## β-Ga$_2$O$_3$:Pb (C2/m, [Pb] = 6.3×10²⁰ cm⁻³, on 1.67% of Ga sites), periodic array of neutral dopants, site beside 6 O, at the undoped r2SCAN lattice, site symmetry m, no spin-orbit coupling
TASK on r2SCAN geometries results
remark: not checked against measurements; another form is close in energy, and other methods may prefer it
CB velocity ratio (doped/undoped, corrected for zone folding, at the E$_F$ expected for 1 e⁻ per dopant): 0.96
spectral weight retained by the unfolded CB at the energy that one electron per dopant would fill it to: 89 %
proportion of conduction-band wavefunction weight on Pb sites at E$_F$ assuming one electron per dopant: 1.7 %
projected weight of the undoped conduction band on the atom to be replaced, at the level one electron per dopant would reach: 0.9 %

## cubic SrTiO$_3$:Ge (Pm-3m) with Ge_Ti on 3.7% of Ti sites, 6.2×10²⁰ cm⁻³, periodic array of neutral dopants, at the undoped r2SCAN lattice, no spin-orbit coupling
TASK on r2SCAN geometries results
remark: not checked against measurements
CB velocity ratio (doped/undoped, corrected for zone folding, at the E$_F$ expected for 1 e⁻ per dopant): 1.01
spectral weight retained by the unfolded CB at the energy that one electron per dopant would fill it to: 80 %
proportion of conduction-band wavefunction weight on Ge sites at E$_F$ assuming one electron per dopant: 0.0 %
projected weight of the undoped conduction band on the atom to be replaced, at the level one electron per dopant would reach: 3.6 %

## InAlP$_2$ (P-4m2) with 6.25% C substitution for P (1.4×10²¹ cm⁻³), ordered alloy, periodic array of neutral dopants, at the undoped r2SCAN lattice, no spin-orbit coupling
TASK on r2SCAN geometries results
remark: not checked against measurements
Fermi velocity relative to that of the undoped band, corrected for supercell zone folding: 0.96
fraction of spectral weight remaining in the unfolded band at the Fermi surface (FS): 98 %
relative C weight in the band's Fermi-surface states: 5.0 %
replaced-atom character of the undoped band at the Fermi surface: 4.9 %

## GaSb (F-43m) with Si on 1.56% of the Ga sites (2.7×10²⁰ cm⁻³), periodic array of neutral dopants, at the undoped r2SCAN+rVV10 lattice, no spin-orbit coupling
DFT-r2SCAN results
remark: not checked against measurements
Fermi velocity relative to that of the undoped band, corrected for supercell zone folding: 0.96
fraction of spectral weight remaining in the unfolded band at the Fermi surface (FS): 97 %
relative Si weight in the band's Fermi-surface states: 4.5 %
replaced-atom character of the undoped band at the Fermi surface: 0.8 %